First-principles data

Formula	Space group	System	Functional	Remark	Largest spin moment on one atom [μB]
copper(II) tantalate (001) surface	P1̄	17.8 Å slab	r2SCAN+D3(BJ)-ATM	not the ground state	0.705
MgScTiS₄	Imma	-	HISS	-	0.896
barium pyrovanadate	P1̄	titanium atom occupying a vanadium lattice site (Ti_{V}) (5-fold site), substituted fraction x = 1/8	DFT-PBEsol	doubtful: this method may have relaxed the cell to another structure than the given one	0.159
Sr₂CoOsO₆ (100) surface	I4/m	5.5 Å slab	DFT-HSE06	-	2.854